## Mg2Pt3Al2 (#166)
r²SCAN results
heat of formation: -1.0 eV per atom

## CaCu2Si (#194)
r²SCAN results
ε1 at 633 nm: -6.8
dielectric loss factor ε″ at 633 nm wavelength: 13

## Ta2MoAu (#123)
r²SCAN results
elastic modulus c11: 322 GPa
elastic modulus c12: 186 GPa
elastic modulus c13: 181 GPa
elastic modulus c33: 272 GPa
elastic modulus c44: 81.2 GPa
elastic modulus c66: 80.9 GPa

## ScHfZnGa (#216)
r²SCAN results
mean Sc Bader volume: 11.6 Å^3
mean Hf Bader volume: 17.9 Å^3
mean Zn Bader volume: 19.8 Å^3
mean Ga Bader volume: 22.8 Å^3

## La2CoPdO6 (P21/c)
r²SCAN+U results
B0: 162 GPa

## Y6Si5 (#72)
r²SCAN results
mean Y Bader volume: 16.6 Å^3
mean Si Bader volume: 32.5 Å^3

## MnNi3Pt12 (#123)
r²SCAN results
net magnetic moment μ: 0.0 μB/atom

## Cs3PmTm2Te6 (#12)
HSE06 results
remark: 4f levels left out
theoretical E_gap: 1.9 eV

## PtSbP (#198)
r²SCAN results
5d orbital population per Pt atom (occupied states): 8.8
centroid of the occupied Pt 5d PDOS (E_VBM = 0): -4.36 eV
5s orbital population per Sb atom (occupied states): 1.7
centroid of the occupied Sb 5s PDOS (E_VBM = 0): -9.55 eV
5p orbital population per Sb atom (occupied states): 3.1
centroid of the occupied Sb 5p PDOS (E_VBM = 0): -3.79 eV

## Cs2BaPb2Se4 (C2/m)
r²SCAN+rVV10 shifted to the HSE06 gap results
RI at 589 nm (52° from the c axis): 2.69
refractive index n at 24° from [100] (λ = 589 nm): 2.75
index of refraction along b at a wavelength of 589 nm: 3.07

## K3Na2AgF9 (#12)
r²SCAN results
plasma frequency ωp: 0.49 eV
Fermi velocity vF (rms): 0.55 ×10⁵ m/s
electrical resistivity times electron MFP: 123 ×10⁻¹⁶ Ω m²
minimum unscreened plasma frequency: 0.34 eV
ħω_p (max): 0.59 eV
figure of merit ρλ along the optimal transport axis: 91.8 ×10⁻¹⁶ Ω m²

## Mn2NiIr (#119)
r²SCAN results
imaginary part of the dielectric constant due to interband transitions at 0.5 eV: 74
imaginary part of the dielectric constant due to interband transitions at 0.75 eV: 50
imaginary part of the dielectric constant due to interband transitions at 1 eV: 46
imaginary part of the dielectric constant due to interband transitions at 1.25 eV: 45
imaginary part of the dielectric constant due to interband transitions at 1.5 eV: 43
imaginary part of the dielectric constant due to interband transitions at 2 eV: 35

## TmPd2Ge (#62)
r²SCAN results
4p orbital population per Ge atom (occupied states): 3.0
normalized first moment of the occupied Ge 4p projected density of states about EF: -3.66 eV

## Li6Mg3Tl (P21/m)
r²SCAN results
Tl 6s PDOS at EF (states/eV/Tl atom): 0.061
Tl 6p PDOS at EF (states/eV/Tl atom): 0.66

## La2NiSi3 (P6/mmm)
r²SCAN results
B0: 96 GPa

## GeAs2O4 (#14)
r²SCAN results
mean Ge Bader volume: 18.9 Å^3
mean As Bader volume: 17.8 Å^3
mean O Bader volume: 14.4 Å^3